First-principles data

bare TiN(100), reaction RuCp2 → C10H9Ru* + H* (by C-H scission, with the H going to the surface's N; RuCp2 = bis(cyclopentadienyl)ruthenium) at a full inhibitor layer of butanal (bound by butanal → C4H7O* + ½ H2; 5.6 per nm²), less one molecule per cell,, 1.78 nm² cell, gas at 10 Pa by transition-state theory on r2SCAN+rVV10 (remark: not checked against measurements; a spectator ligand has slipped on or left its metal; an unconfirmed saddle; the product can fall back, so it assumes a further step that takes 1 s; with estimated vibrations) → log10 of the site-normalized net reaction rate in s⁻¹ at 150 °C, with competing channels neglected -45.2, log10 of the site-normalized net reaction rate in s⁻¹ at 250 °C, with competing channels neglected -38.9, log10 of the site-normalized net reaction rate in s⁻¹ at 350 °C, with competing channels neglected -34.6
bare Cu(111), reaction Hf(NMe2)4 → Hf(NMe2)3* + NMe2* (Hf(NMe2)4 = tetrakis(dimethylamido)hafnium) at a full inhibitor layer of pyrrole (bound by pyrrole → C4H4N* + ½ H2; 4.0 per nm²), 1.48 nm² cell, gas at 10 Pa by transition-state theory on rev-vdW-DF2//r2SCAN+rVV10 (remark: not checked against measurements; the inhibitors move aside, over an unknown barrier; the product can fall back, so it assumes a further step that takes 1 s; with estimated vibrations) → log10 of the site-normalized net reaction rate in s⁻¹ at 150 °C, with competing channels neglected -12.0, log10 of the site-normalized net reaction rate in s⁻¹ at 250 °C, with competing channels neglected -13.2, log10 of the site-normalized net reaction rate in s⁻¹ at 350 °C, with competing channels neglected -14.0
methylated amorphous SiO2 with 2.8 × 10¹⁴ Si-CH3/cm² and 1.4 × 10¹⁴ OH/cm² (SiOCH model), reaction Ru(tmm)(CO)3 → Ru(tmm)(CO)2* + CO (Ru(tmm)(CO)3 = tricarbonyl(trimethylenemethane)ruthenium) at a full inhibitor layer of methanesulfonic acid (bound by MeSO3H + OH* → CH3SO3* + H2O; 0.7 per nm²), 1.45 nm² supercell, gas pressure 10 Pa by transition-state theory on optB88-vdW//r2SCAN+rVV10 (remark: not checked against measurements; one patch of a glass that a learned potential made; the slab may have a lower form; with estimated vibrations) → log10 of the site-normalized net reaction rate in s⁻¹ at 150 °C, with competing channels neglected -14.3, log10 of the site-normalized net reaction rate in s⁻¹ at 250 °C, with competing channels neglected -11.7, log10 of the site-normalized net reaction rate in s⁻¹ at 350 °C, with competing channels neglected -9.9
Ru(0001) (clean surface), reaction RuO4 → RuO3* + O* at a full inhibitor layer of HCOOH (bound by HCOOH → CHO2* + ½ H2; 7.6 per nm²), 1.57 nm² supercell, gas pressure 10 Pa by transition-state theory on r2SCAN+rVV10 (remark: not checked against measurements; from a constrained structure, not a true saddle; other bonds change too; the product can fall back, so it assumes a further step that takes 1 s; the top may be a constrained point on the way into the layer; with estimated vibrations) → log10 of the site-normalized net reaction rate in s⁻¹ at 150 °C, with competing channels neglected -3.6, log10 of the site-normalized net reaction rate in s⁻¹ at 250 °C, with competing channels neglected -2.9, log10 of the site-normalized net reaction rate in s⁻¹ at 350 °C, with competing channels neglected -3.1
Mo(110) (clean surface), reaction Ru(EtCp)2 → Ru(EtCp)* + EtCp* (Ru(EtCp)2 = bis(ethylcyclopentadienyl)ruthenium) at a full inhibitor layer of acetylacetone (enol) (bound by Hacac → C5H7O2* + ½ H2; 3.3 per nm²), 1.54 nm² supercell, gas pressure 10 Pa by transition-state theory on optB88-vdW//r2SCAN+rVV10 (remark: not checked against measurements; a surface atom is drawn up, over an unknown barrier; from a constrained structure, not a true saddle; its electronic state is in doubt; the final products' energy is unknown; with estimated vibrations) → log10 of the site-normalized net reaction rate in s⁻¹ at 150 °C, with competing channels neglected -65.2, log10 of the site-normalized net reaction rate in s⁻¹ at 250 °C, with competing channels neglected -53.1, log10 of the site-normalized net reaction rate in s⁻¹ at 350 °C, with competing channels neglected -44.7
a-HfO2 with an OH site density of 6.7 sites/nm², reaction O-H* + Hf(NMe2)4 → O-Hf(NMe2)3* + HNMe2 (Hf(NMe2)4 = tetrakis(dimethylamido)hafnium) at a full inhibitor layer of butylamine (bound by BuNH2 + OH* → C4H10N* + H2O; 4.2 per nm²), less one molecule per cell,, 1.19 nm² supercell, gas pressure 10 Pa by transition-state theory on optB88-vdW//r2SCAN+rVV10 (remark: not checked against measurements; from a constrained structure, not a true saddle; one patch of a glass that a learned potential made; the separated products may be too high; the top may be a constrained point on the way into the layer; with estimated vibrations) → log10 of the site-normalized net reaction rate in s⁻¹ at 150 °C, with competing channels neglected -3.0, log10 of the site-normalized net reaction rate in s⁻¹ at 250 °C, with competing channels neglected -3.9, log10 of the site-normalized net reaction rate in s⁻¹ at 350 °C, with competing channels neglected -4.5
hydroxylated monoclinic ZrO2(-111), with 4.5 bridging OH per nm², carrying the product of O-H* + Ru(EtCp)2 → O-Ru(EtCp)* + EtCpH, reaction Ru(EtCp)* + H2 → RuH(EtCp)* + H* (with that H on an atom that held the fragment), 1.33 nm² supercell, gas pressure 10 Pa by transition-state theory on HSE06-D3(BJ)//r2SCAN+rVV10 (remark: not checked against measurements; the precursor's own reaction is doubtful; the product can fall back, so it assumes a further step that takes 1 s) → log10 of the site-normalized net reaction rate in s⁻¹ at 150 °C, with competing channels neglected -12.2, log10 of the site-normalized net reaction rate in s⁻¹ at 250 °C, with competing channels neglected -11.9, log10 of the site-normalized net reaction rate in s⁻¹ at 350 °C, with competing channels neglected -11.7, log10 of the site-normalized net reaction rate in s⁻¹ at 450 °C, with competing channels neglected -11.5
AlN(0001), with NH2 on three in four of the top Al atoms and NH3 on the rest, reaction N-H* + RuCpEt(CO)2 → N-Ru(C5H5)(CO)2* + C2H6 (RuCpEt(CO)2 = dicarbonyl(cyclopentadienyl)(ethyl)ruthenium), 1.00 nm² cell, gas at 10 Pa by transition-state theory on optB88-vdW//r2SCAN+rVV10 (remark: r2SCAN+rVV10 missed its lab check on sticking probabilities; a lower path may exist; the polar slab has an unscreened field; with estimated vibrations) → log10 of the site-normalized net reaction rate in s⁻¹ at 150 °C, with competing channels neglected -24.6, log10 of the site-normalized net reaction rate in s⁻¹ at 250 °C, with competing channels neglected -19.9, log10 of the site-normalized net reaction rate in s⁻¹ at 350 °C, with competing channels neglected -16.7, log10 of the site-normalized net reaction rate in s⁻¹ at 450 °C, with competing channels neglected -14.3
Cu2O(100) with 5.6×10¹⁴ cm⁻² bridging OH (copper native oxide model), reaction [C2H5O]* + Ru(EtCp)2 → EtCp* + [C2H5O]Ru(EtCp) (Ru(EtCp)2 = bis(ethylcyclopentadienyl)ruthenium) at a full inhibitor layer of ethanol (bound by EtOH + OH* → C2H5O* + H2O; 5.6 per nm²), less one molecule per cell,, 1.43 nm² supercell, gas pressure 10 Pa by transition-state theory on rev-vdW-DF2//r2SCAN+rVV10 (remark: not checked against measurements; from a constrained structure, not a true saddle; the final products' energy is unknown; with estimated vibrations) → log10 of the site-normalized net reaction rate in s⁻¹ at 150 °C, with competing channels neglected -51.1, log10 of the site-normalized net reaction rate in s⁻¹ at 250 °C, with competing channels neglected -41.4, log10 of the site-normalized net reaction rate in s⁻¹ at 350 °C, with competing channels neglected -34.8
amorphous WO3 with 4.1 × 10¹⁴ OH/cm² (model of W native oxide), reaction MoO2Br2 → MoO2Br* + Br*, 1.46 nm² supercell, gas pressure 10 Pa by transition-state theory on optB88-vdW//r2SCAN+rVV10 (remark: r2SCAN+rVV10 missed its lab check on sticking probabilities; a lower path may exist; a structure isn't fully relaxed; one patch of a glass that a learned potential made; the product can fall back, so it assumes a further step that takes 1 s; the saddle may be that of another motion; with estimated vibrations) → log10 of the site-normalized net reaction rate in s⁻¹ at 150 °C, with competing channels neglected -6.5, log10 of the site-normalized net reaction rate in s⁻¹ at 250 °C, with competing channels neglected -8.0, log10 of the site-normalized net reaction rate in s⁻¹ at 350 °C, with competing channels neglected -9.0, log10 of the site-normalized net reaction rate in s⁻¹ at 450 °C, with competing channels neglected -9.7
non-crystalline Si3N4 with 4.3 surface NH2 and 4.3 surface NH per square nanometer, reaction [C4H10N]H* + RuO4 → [C4H10N]ORuO2(OH)* at a full inhibitor layer of butylamine (bound by BuNH2 → C4H11N*; 1.7 per nm²), 1.16 nm² supercell, gas pressure 10 Pa by transition-state theory on rev-vdW-DF2//r2SCAN+rVV10 (remark: not checked against measurements; its edge-sharing tetrahedra may be unusually reactive; its electronic state is in doubt; one patch of a glass that a learned potential made; the adsorbed precursor is ionized, so this holds only at about one per cell; the slab has a lower form; with estimated vibrations) → log10 of the site-normalized net reaction rate in s⁻¹ at 150 °C, with competing channels neglected 1.5, log10 of the site-normalized net reaction rate in s⁻¹ at 250 °C, with competing channels neglected 1.8, log10 of the site-normalized net reaction rate in s⁻¹ at 350 °C, with competing channels neglected 1.4
W(110) (clean surface), reaction AlEt3 → AlEt2* + Et* (AlEt3 = triethylaluminium), 1.13 nm² supercell, gas pressure 10 Pa by transition-state theory on r2SCAN+rVV10 (remark: this method missed its lab check on sticking probabilities; a lower path may exist; a lower, reacted state exists; the saddle may be that of another motion) → log10 of the site-normalized net reaction rate in s⁻¹ at 150 °C, with competing channels neglected 4.4, log10 of the site-normalized net reaction rate in s⁻¹ at 250 °C, with competing channels neglected 4.3, log10 of the site-normalized net reaction rate in s⁻¹ at 350 °C, with competing channels neglected 4.3, log10 of the site-normalized net reaction rate in s⁻¹ at 450 °C, with competing channels neglected 4.2